Calculated properties

* gas-phase dissociation Si(iPr)4⁺ → Si(iPr)3 + iPr⁺: ωB97M-V//ωB97X-D3(BJ) (remark: not checked against measurements) dissociation energy at 0 K 2.65 eV
* the gas-phase dissociation MoCl4(OEt)⁺ → MoCl3(OEt)⁺ + Cl: ωB97M-V//ωB97X-D3(BJ) (remark: not checked against measurements; far from the other functionals; the ion is at best metastable) dissociation energy at 0 K 1.56 eV
* the gas-phase dissociation VO(OH)3⁺ → V(OH)3⁺ + O: ωB97M-V//ωB97X-D3(BJ) (remark: not checked against measurements; unsure, as CCSD(T) disagrees) dissociation energy at 0 K 2.36 eV
* formation of the SiCl⁻ product ion from gas-phase SiCl(NCO)⁻ by NCO loss: ωB97M-V//ωB97X-D3(BJ) (remark: not checked against measurements) dissociation energy at 0 K 4.77 eV
* the gas-phase dissociation Se(tBu)Cl⁺ → SeCl + tBu⁺: ωB97M-V//ωB97X-D3(BJ) (remark: not checked against measurements) dissociation energy at 0 K 0.73 eV
* the gas-phase dissociation Mo(NtBu)2(NH2)⁻ → Mo(NtBu)2 + NH2⁻: ωB97M-V//ωB97X-D3(BJ) (remark: not checked against measurements; a ground state's spin is unsure) dissociation energy at 0 K 4.63 eV
* gas-phase dissociation Si(NMe2)2(OiPr)⁺ → Si(NMe2)2⁺ + OiPr: ωB97M-V//ωB97X-D3(BJ) (remark: not checked against measurements) dissociation energy at 0 K 5.35 eV
* gas-phase dissociation Bi(OMe)⁺ → Bi⁺ + OCH3: ωB97M-V//ωB97X-D3(BJ) (remark: not checked against measurements; an atom's spin-orbit lowering may be too small) dissociation energy at 0 K 1.79 eV
* gas-phase dissociation TaCl3(NEtMe)⁺ → TaCl3⁺ + NEtMe: ωB97M-V//ωB97X-D3(BJ) (remark: not checked against measurements) dissociation energy at 0 K 4.98 eV
* ZrCl₃(CO)⁺ + Cl dissociation pathway of isolated ZrCl₄(CO)⁺: ωB97M-V//ωB97X-D3(BJ) (remark: not checked against measurements) dissociation energy at 0 K 1.18 eV
* the gas-phase dissociation SiMe(NH2)⁺ → SiMe + NH2⁺: ωB97M-V//ωB97X-D3(BJ) (remark: not checked against measurements) dissociation energy at 0 K 7.76 eV
* gas-phase dissociation AlH2(SiMe3)⁻ → AlH2 + SiMe3⁻: ωB97M-V//ωB97X-D3(BJ) (remark: not checked against measurements) dissociation energy at 0 K 2.62 eV
* gas-phase dissociation C3H8⁺ → nPr⁺ (rearranged) + H, parent molecule: propane: ωB97M-V//ωB97X-D3(BJ) (remark: not checked against measurements) dissociation energy at 0 K 0.69 eV
* gas-phase dissociation Ru(CO)3(CNMe)⁺ → Ru(CO)3 + CNMe⁺, CNMe: methyl isocyanide: ωB97M-V//ωB97X-D3(BJ) (remark: not checked against measurements; far from the other functionals) dissociation energy at 0 K 6.97 eV
* gas-phase dissociation SeCl(NHMe)⁻ (in loosely held pieces) → Se(NHMe)⁻ + Cl: ωB97M-V//ωB97X-D3(BJ) (remark: not checked against measurements) dissociation energy at 0 K 3.07 eV
* the gas-phase dissociation InCl3(AsH3)⁻ (in loosely held pieces) → InCl2(AsH3) + Cl⁻: ωB97M-V//ωB97X-D3(BJ) (remark: not checked against measurements) dissociation energy at 0 K 2.33 eV